Calculated properties

crystal & space group & system & functional & remark & isotropic ⁸⁹Y hyperfine coupling a [MHz] & axial ⁸⁹Y hyperfine coupling b (A∥ = a + 2b) [MHz] \\
\hline
cubic Y2O3 & Ia-3 & Ge on Y's site next to a vacancy of O, charge -2, spin 1/2, on the Y site with 6 O at a mean 2.28 Å, about C1 symmetry, nucleus: Y with 5 O at 2.23 to 2.29 Å, 3.24 Å from the atom with the most spin & HSE06 & the isotropic part lacks core polarization & -9.36 & -1.54 \\
2H-AlN & - & Y–Mg complex ($\mathrm{Y_{Al}}$–$\mathrm{Mg_{Al}}$), charge 0, spin 1/2, about Cs symmetry, nucleus: Y with 5 N at 2.14 to 2.81 Å, part of the defect, 2.17 Å from the atom with the most spin & DD-PBE0 on HSE06 geometries & the isotropic part lacks core polarization & -23.0 & -13.2 \\